Simulation summary

MoFeIr6 [P4/mmm], W substituting for Mo, 1 in 4 by DFT-r2SCAN (remark: not the ground state) => electronic density of states near the Fermi level (within about 0.4 eV) 0.673 states/eV per atom, near-E_F spin polarization 15.22 %, net spin magnetization integrated over the cell 16.23 Bohr magnetons, highest spin moment of any atom 3.395 Bohr magnetons
orthorhombic Si4CGe3 [#25], bismuth on the silicon site (Bi_Si) (site 8 of 8), x_Bi = 12.5% by TM => electronic density of states near the Fermi level (within about 0.4 eV) 0.223 states/eV per atom
CaYSe2F [P4/nmm], neutral Y-on-Ca antisite, 30-atom cell by DFT-PBEsol => electronic density of states near the Fermi level (within about 0.4 eV) 0.051 states/eV per atom
Sr5InAl8 [R-3m], Ca substituting for Sr (18-fold site), 1 in 20 by DFT-PBEsol => electronic density of states near the Fermi level (within about 0.4 eV) 0.466 states/eV per atom
AlB2-type titanium diboride [#191], platinum on the titanium site (Pt_Ti), 1 in every 8 substituted by r²SCAN+SOC => electronic density of states near the Fermi level (within about 0.4 eV) 0.185 states/eV per atom
hexagonal Hf4GaAlN2 [#187], neutral antisite gallium on the aluminum sublattice (Ga_Al), calculated in a cell of 32 atoms by DFT-PBEsol => electronic density of states near the Fermi level (within about 0.4 eV) 0.321 states/eV per atom
tetragonal Sr2Au3Ga4Bi [#115], neutral gallium vacancy (V_Ga) (site 1 of 3), calculated in a cell of 30 atoms by DFT-r2SCAN => electronic density of states near the Fermi level (within about 0.4 eV) 0.415 states/eV per atom
α-tin monoxide, boron on the tin site (B_Sn), 1 in every 16 substituted by DFT-r2SCAN => electronic density of states near the Fermi level (within about 0.4 eV) 0.100 states/eV per atom
tetragonal MgV2O4 [#141] by r²SCAN+D3(BJ) (remark: not the ground state; doubtful: the cell's symmetry or starting geometry may have kept it from a lower structure) => electronic density of states near the Fermi level (within about 0.4 eV) 0.510 states/eV per atom
hexagonal ZrP [P63/mmc], Sc substituting for Zr, 25% Sc by DFT-HSE06 => electronic density of states near the Fermi level (within about 0.4 eV) 0.283 states/eV per atom
tetragonal Ti3Pd5 [#123], zirconium on the titanium site (Zr_Ti) (next to 9 Pd and 5 Ti), 1 in every 12 substituted by DFT-r2SCAN => electronic density of states near the Fermi level (within about 0.4 eV) 0.679 states/eV per atom
tetragonal Ba2CaPd3Bi4 [#115], neutral barium vacancy (V_Ba), calculated in a cell of 30 atoms by DFT-HSE06 => electronic density of states near the Fermi level (within about 0.4 eV) 0.423 states/eV per atom
monoclinic Li2ScMnSe4 [#10], neutral manganese vacancy (V_Mn), calculated in a cell of 32 atoms by DFT-r2SCAN => electronic density of states near the Fermi level (within about 0.4 eV) 0.220 states/eV per atom, near-E_F spin polarization 46.82 %, net spin magnetization integrated over the cell 9.057 Bohr magnetons, highest spin moment of any atom 3.690 Bohr magnetons
monoclinic MnRh2TeO8 [#10], neutral rhodium vacancy (V_Rh), calculated in a cell of 24 atoms by DFT-r2SCAN (remark: doubtful) => electronic density of states near the Fermi level (within about 0.4 eV) 0.273 states/eV per atom, near-E_F spin polarization 69.23 %, net spin magnetization integrated over the cell 3.005 Bohr magnetons, highest spin moment of any atom 2.625 Bohr magnetons
CsCl-type TiRu, gold on the titanium site (Au_Ti), 1 in every 16 substituted by r²SCAN+rVV10 => electronic density of states near the Fermi level (within about 0.4 eV) 0.347 states/eV per atom
orthorhombic Y2Pt3ZnGa4 [#21], copper on the platinum site (Cu_Pt) (4-fold site), 1 in every 9 substituted by DFT-PBEsol => electronic density of states near the Fermi level (within about 0.4 eV) 0.501 states/eV per atom
monoclinic Mo2Sb3 [#12] by DFT-r2SCAN => electronic density of states near the Fermi level (within about 0.4 eV) 0.454 states/eV per atom
rhombohedral TiBiAl2O6 [#146], hafnium on the titanium site (Hf_Ti), 1 in every 4 substituted by DFT-r2SCAN (remark: doubtful) => electronic density of states near the Fermi level (within about 0.4 eV) 0.141 states/eV per atom
Ti2MoSi2 [P4/mbm] by DFT-PBEsol => electronic density of states near the Fermi level (within about 0.4 eV) 0.509 states/eV per atom
orthorhombic CoCrFeO4 [#74], neutral antisite cobalt on the chromium sublattice (Co_Cr), calculated in a cell of 28 atoms by DFT-r2SCAN (remark: not the ground state) => electronic density of states near the Fermi level (within about 0.4 eV) 0.486 states/eV per atom, near-E_F spin polarization -5.09 %, net spin magnetization integrated over the cell 43.73 Bohr magnetons, highest spin moment of any atom 3.859 Bohr magnetons
CrTiHfN3 [P3m1], neutral Ti vacancy, 24-atom cell by DFT (LDA) (remark: not the ground state) => electronic density of states near the Fermi level (within about 0.4 eV) 0.403 states/eV per atom, near-E_F spin polarization 14.69 %, net spin magnetization integrated over the cell 9.437 Bohr magnetons, highest spin moment of any atom 2.303 Bohr magnetons
BaCaMg [C2/m], Pb substituting for Mg, 1 in 12 by DFT-r2SCAN (remark: doubtful: the average over energy may be far from the value at the Fermi level itself, and can even change the other way) => electronic density of states near the Fermi level (within about 0.4 eV) 1.124 states/eV per atom
tetragonal CrPd9Ag2 [#123], cadmium on the palladium site (Cd_Pd) (site 1 of 4), 1 in every 18 substituted by HISS (remark: not the ground state) => electronic density of states near the Fermi level (within about 0.4 eV) 0.347 states/eV per atom, near-E_F spin polarization 19.43 %, highest spin moment of any atom 3.690 Bohr magnetons
orthorhombic Au3Zn13 [#38], neutral nitrogen at an interstitial site (N_i), calculated in a cell of 32 atoms by DFT (LDA) => electronic density of states near the Fermi level (within about 0.4 eV) 0.260 states/eV per atom